First-principles data

L21 GaMnCo2, uniaxially strained by -0.8% along [110] by DFT-PBEsol => mL (most magnetic element) 0.017 μB, ΔE vs. the undeformed cell 0.526 meV per atom, uniaxial stress (tension positive) -1.931 GPa
Co2Ag3Al3 intermetallic [#123], at 7.5 gigapascals by r2SCAN+rVV10 (remark: doubtful) => mL (most magnetic element) 0.034 μB
iron germanide (Fe3Ge) [#225] by BEEF-vdW => mL (most magnetic element) 0.033 μB
Pd6NiBi intermetallic [#123], uniaxially strained by -2% along [001] by DFT (r2SCAN) (remark: doubtful) => mL (most magnetic element) 0.062 μB, ΔE vs. the undeformed cell 0.832 meV per atom, uniaxial stress (tension positive) -0.999 GPa
MnFe3Ga4 intermetallic [#123] by DFT (LDA) => mL (most magnetic element) 0.044 μB, Poisson's ratio (Voigt–Reuss–Hill average) 0.302, vL (polycrystal) 6.045 km/s, transverse sound velocity vt of the polycrystalline aggregate 3.222 km/s, Debye temperature from elastic wave velocities 475.8 K
Fe5Al3 intermetallic [#229], -1% (001) biaxial strain by DFT (r2SCAN) (remark: doubtful) => mL (most magnetic element) 0.066 μB, ΔE vs. the undeformed cell -4.045 meV per atom, avg. in-plane stress (+ = tension) 4.574 GPa
FePt2Ag [P4/mmm], on the lattice of FePt2Zn by N12 => mL (most magnetic element) 0.047 μB
VCo intermetallic [#221], under uniaxial strain of +3% in the [111] direction, other dimensions fixed by DFT-PBEsol => mL (most magnetic element) 0.039 μB, ΔE vs. the undeformed cell 10.98 meV per atom, uniaxial stress (tension positive) 9.862 GPa
iron palladium boride (Fe2PdB2) [#127] by DFT (LDA) => mL (most magnetic element) 0.027 μB, Poisson's ratio (Voigt–Reuss–Hill average) 0.367, vL (polycrystal) 6.545 km/s, transverse sound velocity vt of the polycrystalline aggregate 2.995 km/s, Debye temperature from elastic wave velocities 482.8 K
Co3Zn intermetallic [#166] by DFT-PBEsol => mL (most magnetic element) 0.072 μB
RuNi3Cu4 intermetallic [#115] by DFT (r2SCAN) (remark: doubtful) => mL (most magnetic element) 0.083 μB
Fe2CoPtNi2 [P4mm] by DFT (LDA) => mL (most magnetic element) 0.065 μB, Poisson's ratio (Voigt–Reuss–Hill average) 0.315, vL (polycrystal) 5.690 km/s, transverse sound velocity vt of the polycrystalline aggregate 2.955 km/s, Debye temperature from elastic wave velocities 439.7 K
Mn2CoNi intermetallic [#65] by DFT-PBEsol => mL (most magnetic element) 0.009 μB
FeNi4Zn2Sn [P4/mmm] by DFT (r2SCAN) (remark: not the ground state; doubtful) => mL (most magnetic element) 0.063 μB
RhCo2Ni intermetallic [#25] by DFT (LDA) => mL (most magnetic element) 0.076 μB
Mn2IrNi3Ga2 intermetallic [#115] by DFT (LDA) => mL (most magnetic element) 0.063 μB, Poisson's ratio (Voigt–Reuss–Hill average) 0.338, vL (polycrystal) 5.406 km/s, transverse sound velocity vt of the polycrystalline aggregate 2.675 km/s, Debye temperature from elastic wave velocities 393.5 K
CrCo2Ni9 [P4/mmm] by DFT (LDA) => mL (most magnetic element) 0.112 μB, Poisson's ratio (Voigt–Reuss–Hill average) 0.300, vL (polycrystal) 6.579 km/s, transverse sound velocity vt of the polycrystalline aggregate 3.515 km/s, Debye temperature from elastic wave velocities 540.6 K
manganese(II) telluride [#216], (111) in-plane biaxial strain of +1.5%, no out-of-plane cell relaxation by DFT-PBEsol => mL (most magnetic element) 0.028 μB, ΔE vs. the undeformed cell 2.554 meV per atom, avg. in-plane stress (+ = tension) 1.133 GPa
rubidium manganese selenide (RbMnSe2) [#119] by DFT (LDA) => mL (most magnetic element) 0.040 μB
L12 Fe3Ga [Pm-3m] by DFT-PBEsol => mL (most magnetic element) 0.059 μB
Ni3Pt4Cu intermetallic [#123], uniaxially strained by +2% along [001] by DFT (r2SCAN) (remark: doubtful) => mL (most magnetic element) 0.042 μB, ΔE vs. the undeformed cell 2.440 meV per atom, uniaxial stress (tension positive) 2.858 GPa
FeNi2Ga intermetallic [#123], at 2.5 gigapascals by DFT (r2SCAN) (remark: doubtful) => mL (most magnetic element) 0.046 μB
cobalt ruthenium antimonide (CoRu2Sb) [#225], +2% (111) biaxial strain by rVV10 => mL (most magnetic element) 0.141 μB, ΔE vs. the undeformed cell 12.45 meV per atom, avg. in-plane stress (+ = tension) 6.421 GPa
CoCu2 intermetallic [#164] by DFT-PBEsol => mL (most magnetic element) 0.065 μB
HfFe4Al8 intermetallic [#139] by DFT (r2SCAN) (remark: doubtful) => mL (most magnetic element) 0.050 μB
Pd2FeCo intermetallic [#44], at the lattice parameters of Mn2FeCo by DFT (LDA) => mL (most magnetic element) 0.043 μB
FeRh4ZnPb2 intermetallic [#123] by rVV10 => mL (most magnetic element) 0.107 μB, Poisson's ratio (Voigt–Reuss–Hill average) 0.379, vL (polycrystal) 4.041 km/s, transverse sound velocity vt of the polycrystalline aggregate 1.784 km/s, Debye temperature from elastic wave velocities 235.1 K
TaRuCoGa [F-43m], +2% biaxial strain in the (111) plane, other dimensions held by DFT (LDA) => mL (most magnetic element) 0.035 μB, ΔE vs. the undeformed cell 17.89 meV per atom, avg. in-plane stress (+ = tension) 10.41 GPa
VZnGa intermetallic [#194], at 1.5 gigapascals by DFT (r2SCAN) (remark: doubtful) => mL (most magnetic element) -0.023 μB
NiRhPdGa intermetallic [#216], -1% (001) biaxial strain by DFT-PBEsol => mL (most magnetic element) 0.076 μB, ΔE vs. the undeformed cell 0.720 meV per atom, avg. in-plane stress (+ = tension) -0.751 GPa
NiPt5Zn4 intermetallic [#123] by rVV10 => mL (most magnetic element) 0.049 μB, Poisson's ratio (Voigt–Reuss–Hill average) 0.349, vL (polycrystal) 4.132 km/s, transverse sound velocity vt of the polycrystalline aggregate 1.990 km/s, Debye temperature from elastic wave velocities 271.8 K
Mn2CoIn [F-43m], +3.6% biaxial strain in the (001) plane by DFT-PBEsol (remark: doubtful) => mL (most magnetic element) 0.015 μB, ΔE vs. the undeformed cell 12.82 meV per atom, avg. in-plane stress (+ = tension) 3.850 GPa